Calculated properties

Task: estimate the r2SCAN meta-GGA result for the (10-10) surface of La3CuGeSe7 (P63).
Answer: valence band maximum below the vacuum level 5.4 eV

Task: estimate the r2SCAN meta-GGA result for the (10-1) surface of KBiP2S6 (P21).
Answer: valence band maximum below the vacuum level 6.1 eV

Task: estimate the r2SCAN+rVV10 result for the (11-1) surface of BiCuMo2O8 (C2/m).
Answer: valence band maximum below the vacuum level 6.5 eV

Q: What does r2SCAN meta-GGA give for the (101) surface of Rb8Ta6O19 (I4/m)?
A: The valence band maximum below the vacuum level is 4.5 eV.